{"formula": "AlGaSe₅", "sg": "I4̄", "case": "external pressure of 2 GPa", "xc": "MS0", "computed Eg [eV]": 2.1}
{"formula": "Rb₂CaMgF₆", "sg": "Fm3̄m", "xc": "HSE06", "computed Eg [eV]": 9.2}
{"formula": "RbKCaH₄", "sg": "I4mm", "xc": "LDA", "computed Eg [eV]": 3.0}
{"formula": "CaLa3Fe4C4", "sg": "I4mm", "xc": "PBEsol", "computed Eg [eV]": 0.0}
{"formula": "Ba2Cu2STeSe", "sg": "Cm", "xc": "LC-ωPBE", "computed Eg [eV]": 6.3}
{"formula": "NbSn3S2Se6", "sg": "P3m1", "xc": "LDA", "remark": "doubtful: it relaxed to a cell whose proportions differ from the given one's by over 8%", "computed Eg [eV]": 0.0}
{"formula": "Sn4Te2S3Se3", "sg": "P3m1", "xc": "HSE06+D3(BJ)", "computed Eg [eV]": 0.7}
{"formula": "WMo3C4", "sg": "P-6m2", "xc": "HSE06", "computed Eg [eV]": 0.0}
{"formula": "Ti₂As₃S", "sg": "P4mm", "xc": "r2SCAN", "computed Eg [eV]": 0.0}
{"formula": "Li2MgCdSb2", "sg": "P-4m2", "xc": "PBEsol", "computed Eg [eV]": 0.9}
{"formula": "Ca₄SSe₃", "sg": "Cmmm", "xc": "PBEsol+D3(BJ)", "computed Eg [eV]": 2.0}
{"formula": "Mg₄SSe₃", "sg": "Cm", "xc": "HSE06", "computed Eg [eV]": 3.7}
{"formula": "CdHgZn₂S₄", "sg": "P3m1", "xc": "B3LYP", "computed Eg [eV]": 2.0}
{"formula": "C₆N₆O₃", "sg": "P6₃/m", "case": "external pressure of 2 GPa", "xc": "DD-r2SCANH", "computed Eg [eV]": 4.6}
{"formula": "NaSe (sodium diselenide)", "sg": "Cmce", "xc": "LDA", "computed Eg [eV]": 0.7}
{"formula": "MoO₃ (molybdenum trioxide)", "sg": "P6₃", "case": "+2.4% biaxial strain parallel to (101̄0)", "xc": "B1WC", "computed Eg [eV]": 3.6, "lab value": "unstrained MoO3 (Pnma): optical gap 3.1 eV (commercial sample, approximate, optical absorption edge)"}
{"formula": "CdSc₂S₄", "sg": "P4̄2m", "case": "using the CdAl₂S₄ cell parameters", "xc": "HSE03", "computed Eg [eV]": 2.7, "lab value": "unstrained CdSc2S4 (spinel, Fd-3m): band gap 2.3 eV"}
{"formula": "BaSr₃Ca₂O₆", "sg": "C2/m", "xc": "HSE06", "computed Eg [eV]": 4.1}
{"formula": "Mg₂BN₂Cl", "sg": "C2/c", "xc": "r2SCAN-L", "computed Eg [eV]": 3.8}
{"formula": "V₃Si (trivanadium silicide)", "sg": "Pm3̄m", "xc": "HSEsol", "computed Eg [eV]": 0.0, "lab value": "V3Si (Pm-3n): band gap 0 eV (a metal, no gap)"}
{"formula": "wurtzite magnesium telluride", "case": "+4.5% shear, axes [112̄0] and [11̄00]", "xc": "HSE06", "computed Eg [eV]": 3.2, "lab value": "unstrained MgTe (β, wurtzite, P63mc): band gap 3.49 eV (direct)"}
{"formula": "In₃AsS₃", "sg": "Cm", "case": "+4.5% strain along [001], no Poisson relaxation", "xc": "r2SCAN", "computed Eg [eV]": 0.4}
{"formula": "La₂CoSn", "sg": "R3m", "xc": "HSE06", "computed Eg [eV]": 0.0}
{"formula": "Cs₂RbAgF₄", "sg": "Immm", "xc": "LDA (VWN)", "computed Eg [eV]": 2.0}